formula & symmetry & method & lowest zone-center optical phonon frequency (negative if imaginary) [cm⁻¹] \\
\hline
Cu₁₂Si₅ & R32 & PET-OMat-S (machine-learned potential) & 43.43 \\